DFT results

Q: What does RPBE give for MgZn2O3 [Imm2, #44]?
A: The directional harmonic mean hole mass ⟨1/mh*⟩⁻¹ is 0.731 m_e.

Task: estimate the LDA result for Zn2SeTe [P3m1, #156].
Answer: directional harmonic mean hole mass ⟨1/mh*⟩⁻¹ 0.207 m_e, Hill shear modulus 27.93 GPa, modulus of elasticity (Hill average) 72.90 GPa, elastic modulus C11 101.7 GPa and elastic modulus C12 46.13 GPa

Task: estimate the GGA-PBE result for a 2D sheet of SnO2 (+2% uniaxial strain in its plane, at right angles to a shortest lattice vector) (remark: doubtful).
Answer: directional harmonic mean hole mass ⟨1/mh*⟩⁻¹ 3.735 m_e

Q: What does GGA-PBEsol give for InGa3AlP5 [R3m]?
A: The directional harmonic mean hole mass ⟨1/mh*⟩⁻¹ is 0.279 m_e.

Q: What does PBE+U give for MnHfO3 [R-3] (remark: doubtful)?
A: The directional harmonic mean hole mass ⟨1/mh*⟩⁻¹ is 2.689 m_e.

Q: What does GFN1-xTB (tight binding) give for β-Cu2HgI4?
A: The directional harmonic mean hole mass ⟨1/mh*⟩⁻¹ is 1.343 m_e.

Q: What does r²SCAN give for 10H-SiC [P3m1, #156] (at 15 GPa)?
A: The directional harmonic mean hole mass ⟨1/mh*⟩⁻¹ is 0.641 m_e.
Experiment gives SiC (4H, P63mc) at ambient pressure a hole mass of 1 m_e (300 K).

Q: What does r²SCAN give for In3GaP4 [Pmm2, #25] (-1.5% biaxial strain in the (001) plane)?
A: The directional harmonic mean hole mass ⟨1/mh*⟩⁻¹ is 0.192 m_e.

Q: What does PBE+D3(BJ) give for Al4Se3S [P3m1, #156]?
A: The directional harmonic mean hole mass ⟨1/mh*⟩⁻¹ is 0.463 m_e, the Hill shear modulus is 19.07 GPa, the modulus of elasticity (Hill average) is 47.57 GPa, the elastic modulus C11 is 97.50 GPa and the elastic modulus C12 is 26.31 GPa.

Task: estimate the GGA-PBEsol result for Pb2ZrTiO6 [Pmm2, #25] (remark: doubtful).
Answer: directional harmonic mean hole mass ⟨1/mh*⟩⁻¹ 0.517 m_e

Task: estimate the GFN1-xTB (tight binding) result for SnSi7C8 [R3m] (+2% uniaxial strain along [11-20]).
Answer: directional harmonic mean hole mass ⟨1/mh*⟩⁻¹ 1.539 m_e

Q: What does PBEsol+D3(BJ) give for BeMg3Hg3Te7 [R3m, #160]?
A: The directional harmonic mean hole mass ⟨1/mh*⟩⁻¹ is 0.190 m_e.

Q: What does r²SCAN give for In2AlP2Sb [Imm2, #44] (+2% uniaxial strain along [001]) (remark: doubtful)?
A: The directional harmonic mean hole mass ⟨1/mh*⟩⁻¹ is 0.158 m_e.

Q: What does r²SCAN give for BaSrMn2O6 [P-6m2] (-2.4% uniaxial strain along [1-100]) (remark: not the ground state; doubtful)?
A: The directional harmonic mean hole mass ⟨1/mh*⟩⁻¹ is 3.180 m_e.

Task: estimate the GGA-PBE result for WMoSe2Te2 [P-6m2, #187].
Answer: directional harmonic mean hole mass ⟨1/mh*⟩⁻¹ 0.770 m_e

Q: What does GGA-PBEsol give for BaPbHf2O6 [P4/mmm, #123] (-2.4% biaxial strain in the (001) plane)?
A: The directional harmonic mean hole mass ⟨1/mh*⟩⁻¹ is 0.496 m_e, the E(ε) − E(0) is 22.50 meV/atom and the mean in-plane stress σ∥ (positive = tensile) is -10.97 GPa.